Simulation summary

amorphous In-Ga-O with In:Ga = 1:1, O atom (bonded to 1 In and 3 Ga at 1.89 to 2.20 Å), undefected host, quenched structure no. 3 | DFT-r2SCAN (remark: such values missed their lab check; a learned potential made the glass; the sign means little, as η is near 1) | quadrupole coupling C_Q of ¹⁷O: -2.12 MHz | field-gradient asymmetry η: 0.97
non-crystalline In–Ga–Zn oxide with [In]:[Ga]:[Zn] = 5:1:3, O atom (bonded to 3 In and 1 Zn at 2.12 to 2.23 Å), undefected host, quenched structure no. 2 | r2SCAN with semicore states (remark: such values missed their lab check; a learned potential made the glass) | quadrupole coupling C_Q of ¹⁷O: 2.88 MHz
amorphous InGaZnO4 cooled from the melt at 270 K/ps, O atom (bonded to 3 In and 1 Ga; 2.80 Å from the defect) at an O vacancy holding two H (charge 0; as two H on metals; the missing O was bonded to 1 In, 1 Ga and 2 Zn; nearest metals Ga at 1.8 Å, Zn at 2.0 Å, In at 2.2 Å, Zn at 2.3 Å and In at 3.6 Å) | DFT-r2SCAN (remark: such values missed their lab check; a learned potential made the glass) | quadrupole coupling C_Q of ¹⁷O: 2.39 MHz | field-gradient asymmetry η: 0.55
non-crystalline In–Ga–Zn oxide with [In]:[Ga]:[Zn] = 2:3:1, O atom (bonded to 3 In; 3.03 Å from the defect) at an O vacancy holding two H (charge 0; as two H on metals; the missing O was bonded to 2 In, 1 Ga and 1 Zn; nearest metals In at 1.8 Å, Ga at 2.1 Å, Zn at 2.4 Å, In at 2.4 Å and In at 3.4 Å) | HSE06 on r2SCAN geometries (remark: such values missed their lab check; a learned potential made the glass) | quadrupole coupling C_Q of ¹⁷O: 5.84 MHz
amorphous In-Zn-O with In:Zn = 1:3, O atom (bonded to 1 In and 4 Zn at 1.99 to 2.44 Å), undefected host, quenched structure no. 4 | DFT-r2SCAN (remark: such values missed their lab check; a learned potential made the glass) | quadrupole coupling C_Q of ¹⁷O: 2.74 MHz | field-gradient asymmetry η: 0.31
non-crystalline In–Ga–Zn oxide with [In]:[Ga]:[Zn] = 1:2:1, O atom (bonded to 1 In and 2 Ga; 3.79 Å from the defect) at an O vacancy (charge +2; the missing O was bonded to 3 Ga; nearest metals Ga at 2.5 Å, Ga at 2.7 Å, Ga at 3.3 Å, Zn at 3.3 Å and Zn at 3.4 Å) | HSE06 on r2SCAN geometries (remark: such values missed their lab check; a learned potential made the glass; includes a lasting rearrangement of the glass; the sign means little, as η is near 1) | quadrupole coupling C_Q of ¹⁷O: 5.45 MHz
non-crystalline In–Ga–Zn oxide with [In]:[Ga]:[Zn] = 2:1:3, O atom (bonded to 2 In and 1 Ga; 3.75 Å from the defect) at interstitial H (charge +1; as a hydroxyl; nearest metals Zn at 2.5 Å, Zn at 2.5 Å, In at 2.7 Å, Zn at 2.7 Å and In at 3.0 Å) | DFT-r2SCAN (remark: such values missed their lab check; a learned potential made the glass) | quadrupole coupling C_Q of ¹⁷O: 4.20 MHz | field-gradient asymmetry η: 0.53
non-crystalline In–Ga–Zn oxide with [In]:[Ga]:[Zn] = 2:1:1, O atom (bonded to 1 In and 3 Zn; 3.12 Å from the defect) (the higher in coupling of 2 such) at interstitial H (charge -1; as H on metal; nearest metals Zn at 1.6 Å, In at 2.1 Å, Ga at 2.7 Å, Zn at 2.8 Å and In at 3.2 Å) | DFT-r2SCAN (remark: such values missed their lab check; a learned potential made the glass; usually not the lowest form at this charge) | quadrupole coupling C_Q of ¹⁷O: 2.01 MHz | field-gradient asymmetry η: 0.88
non-crystalline In–Ga–Zn oxide with [In]:[Ga]:[Zn] = 4:1:1, O atom (bonded to 3 In and 1 Zn; 2.35 Å from the defect) at interstitial H (charge +1; as a hydroxyl; nearest metals In at 2.4 Å, In at 2.6 Å, In at 2.7 Å, Zn at 2.7 Å and In at 3.1 Å) | LAK on r2SCAN geometries (remark: such values missed their lab check; a learned potential made the glass) | quadrupole coupling C_Q of ¹⁷O: 2.40 MHz
non-crystalline In–Ga–Zn oxide with [In]:[Ga]:[Zn] = 1:3:2, O atom (bonded to 2 Ga and 1 Zn; 2.93 Å from the defect) at an O vacancy holding one H (charge -1; as H on metal; the missing O was bonded to 1 In and 2 Ga; nearest metals Ga at 1.8 Å, Ga at 2.0 Å, Ga at 2.8 Å, In at 3.0 Å and Zn at 3.3 Å) | LAK on r2SCAN geometries (remark: such values missed their lab check; a learned potential made the glass; metals trap two of the electrons, and in HSE06 such forms are almost never as stable as charge +1; includes a lasting rearrangement of the glass) | quadrupole coupling C_Q of ¹⁷O: 4.58 MHz
non-crystalline In–Ga–Zn oxide with [In]:[Ga]:[Zn] = 1:1:2, O atom (bonded to 1 Ga and 2 Zn; 3.08 Å from the defect) at an O vacancy holding two H (charge +2; as one H on metal and a hydroxyl; the missing O was bonded to 1 In, 1 Ga and 2 Zn; nearest metals In at 2.0 Å, Zn at 2.2 Å, Zn at 2.4 Å, Ga at 2.6 Å and Zn at 3.5 Å) | LAK on r2SCAN geometries (remark: such values missed their lab check; a learned potential made the glass; includes a lasting rearrangement of the glass) | quadrupole coupling C_Q of ¹⁷O: 4.61 MHz
non-crystalline In–Ga–Zn oxide with [In]:[Ga]:[Zn] = 3:1:2, O atom (bonded to 3 In; 3.97 Å from the defect) at interstitial H (charge -1; as H on metal; nearest metals In at 1.8 Å, In at 2.0 Å, In at 2.8 Å, In at 3.0 Å and In at 3.4 Å) | DFT-r2SCAN (remark: such values missed their lab check; a learned potential made the glass; usually not the lowest form at this charge; includes a lasting rearrangement of the glass) | quadrupole coupling C_Q of ¹⁷O: 5.76 MHz | field-gradient asymmetry η: 0.34